Simulation summary

Compound	System	Functional	Remark	Result
amorphous SiO2 with 4.1 OH per nm²	reaction O-H* + Ru(dmpd)2 → O-Ru(dmpd)* + Hdmpd (Ru(dmpd)2 = bis(2,4-dimethylpentadienyl)ruthenium) at a full inhibitor layer of acetic acid (bound by AcOH + OH* → C2H3O2* + H2O; 3.4 per nm²), 1.45 nm² cell, gas at 10 Pa	transition-state theory on optB88-vdW//r²SCAN+rVV10	not checked against measurements; from a constrained structure, not a true saddle; one patch of a glass that a learned potential made; the slab has a lower form; with estimated vibrations	log10 of the net rate per site in s⁻¹ at 150 °C, ignoring competing reactions -6.5; log10 of the net rate per site in s⁻¹ at 250 °C, ignoring competing reactions -5.6; log10 of the net rate per site in s⁻¹ at 350 °C, ignoring competing reactions -4.9
amorphous Al2O3 with 7.2 OH per nm²	reaction O-H* + SiMe2Cl2 → O-SiMe2Cl* + HCl (SiMe2Cl2 = dichlorodimethylsilane), 1.11 nm² cell	rev-vdW-DF2//r²SCAN+rVV10	not checked against measurements; one patch of a glass that a learned potential made; the slab has a lower form	ΔE_rxn (separated reactants → separated products) -0.54 eV
unsupported 3-cation-layer (001) slab cleaved from ferroelectric o-HfO₂ (Pca21)	polar axis c, with 1 × (F⁻ added on the positive face and O replaced by F on the negative face) per 26 Å² cell	r²SCAN+rVV10	not checked against measurements	average bond length d_avg in cation layer 1 counted from the face on the positive side of the polarization 2.063 Å; average bond length d_avg in cation layer 2 counted from the face on the positive side of the polarization 2.146 Å; average bond length d_avg in cation layer 3 counted from the face on the positive side of the polarization 2.085 Å
the reaction CCHCHCHC(C)CHC* + O* → CCHC(C)CHCCHC* + OH* on Ru(10-11)	-	RPBE//rev-vdW-DF2	-	activation energy relative to the separately adsorbed reactants 1.53 eV